Cs3HgMn2Br9 (space group R3m) | HSE06 hybrid DFT | calculated bandgap energy 2.39 eV
C28H34CdN6O10 (space group P-1) | r²SCAN+rVV10 shifted to the HSE06 gap | principal index of refraction at λ = 589 nm with vibration direction 32° from c 1.58 | refractive index at 589 nm for light polarized at 9° to a 1.80 | refractive index for 589 nm light polarised at an angle of 50° to the b-axis 1.91
BaSrMgRh (space group R3m) | r²SCAN+rVV10 | Re(ε) at 633 nm -2.4 | imaginary part of the relative permittivity at 633 nm 10
TiFeSb (space group F-43m) | r2SCAN meta-GGA | Ti 3d partial density of states at the Fermi level per eV per Ti atom 0.40 | Fe 3d partial density of states at the Fermi level per eV per Fe atom 0.65 | Sb 5s partial density of states at the Fermi level per eV per Sb atom 0.004 | Sb 5p partial density of states at the Fermi level per eV per Sb atom 0.053
MgSnN2 (space group I-42d) | r2SCAN meta-GGA | Sn 5s orbital occupancy per atom 1.0 | occupied Sn 5s band center relative to the valence band maximum -7.87 eV | Sn 5p orbital occupancy per atom 1.2 | occupied Sn 5p band center relative to the valence band maximum -2.94 eV | N 2p orbital occupancy per atom 4.6 | occupied N 2p band center relative to the valence band maximum -1.86 eV
C4H6N3NaO6 (space group P21/c) | r²SCAN+rVV10 | electron DOS effective mass 7.5 mₑ | electron effective density of states (Nc) at 300 K 5.1e+20 cm⁻³ | splitting between the lowest and second-lowest conduction bands 0.00 eV | hole mass 27 mₑ | hole DOS mass m_dh 14 mₑ | valence band effective density of states N_v at 300 K 1.3e+21 cm⁻³
La3Cu4P4 (space group Immm) | r2SCAN meta-GGA | ⟨q_Bader⟩(La) 1.48 e | ⟨q_Bader⟩(Cu) -0.05 e | ⟨q_Bader⟩(P) -1.06 e
Bi2CuSbS5 (space group Cmc21) | r²SCAN shifted to the HSE06 gap | static refractive index n(0) 3.48 | high-frequency dielectric constant 12.1 | n(589 nm) 4.44 | long-wavelength refractive-index anisotropy 0.364 | Δn at 589 nm 0.850 | energy at which direct absorption first reaches 1 per micrometre 1.40 eV
Li4Cr2Sn3V3O16 (space group P1) | r²SCAN+U | ⟨q_Bader⟩(Li) 0.89 e | ⟨q_Bader⟩(Cr) 1.90 e | ⟨q_Bader⟩(Sn) 2.51 e | ⟨q_Bader⟩(V) 2.01 e | ⟨q_Bader⟩(O) -1.31 e
Mg14AlCrO16 (space group Pmmm) | r²SCAN+U | hole effective mass along a 5.9 mₑ | hole effective mass along the b axis 7.4 mₑ | hole eff. mass (c direction) 34 mₑ
CaIrF6 (space group R-3) | r2SCAN meta-GGA | Curie temperature 0.92 K | mean-field estimate of the ordering temperature 1.2 K | Θ_CW 1.2 K | bandwidth of the spin-wave dispersion 1.3 meV | spin wave stiffness D 2.9 meV Å² | exchange stiffness constant 0.01 pJ/m
LiSn2BrCl4 (space group C2/m) | HSE06 hybrid DFT | calculated bandgap energy 3.42 eV